DFT results

* Rb8K4AsP3 [Imm2]: MACE-MPA-0 (machine-learned potential) formation energy -0.21 eV per atom
* Ag2SnTe3 [Fdd2]: HSE06 (remark: doubtful: it includes the strain energy of another functional's geometry) formation energy -0.22 eV per atom
* Y5Sc4Rh4 [I4/m]: PET-MAD-S 1.6 (machine-learned potential) formation energy -0.65 eV per atom
* ScInS3 [P21/m], nanosheet, 1 ML: LDA (remark: doubtful: it includes the strain energy of another functional's geometry) formation energy -1.34 eV per atom
* Cd3Zn2Te5 [I-4m2]: HSE06 formation energy -0.60 eV per atom
* In2GaTe3 [I4/mmm]: TM (remark: doubtful: it includes the strain energy of another functional's geometry) formation energy -0.24 eV per atom
* LiYI4 [P2/m], nanosheet, 1 ML: rev-vdW-DF2 formation energy -1.60 eV per atom
* Mg2YAu2 [I4/mmm]: PET-OMat-S (machine-learned potential) formation energy -0.64 eV per atom
* CdHgSeTe [Pmc21]: r2SCAN+SOC (remark: doubtful: it includes the strain energy of another functional's geometry) formation energy -0.44 eV per atom
* Co4Ni3Pd [P-6m2]: PET-OMat-S (machine-learned potential) formation energy 0.04 eV per atom
* Ga2Al2NP3 [R3m]: r2SCAN+D3(BJ) formation energy -0.60 eV per atom
* Ca6SeTe2S3 [C2]: SOGGA11 formation energy -1.83 eV per atom
* IrRhNi2Al4 [P4/mmm]: r²SCAN formation energy -0.87 eV per atom
* YCuSTe [P21/c]: PET-MAD-S 1.6+D3(BJ) (machine-learned potential) formation energy -1.41 eV per atom
* Ga6Te4SeS [Cm], nanosheet, 1 ML: HSE06+D3(BJ) (remark: doubtful: it includes the strain energy of another functional's geometry) formation energy -0.38 eV per atom
* YCu2O4 [I41/a]: GGA-PBEsol formation energy -1.77 eV per atom